DFT results

Ga₄Al₂PBi₃Sb₂ in P1, triclinic by DFT (r2SCAN) → energy of mixing from Ga4Al2PSb5 and Ga4Al2PBi5 in the R3 structure -2.901 meV/atom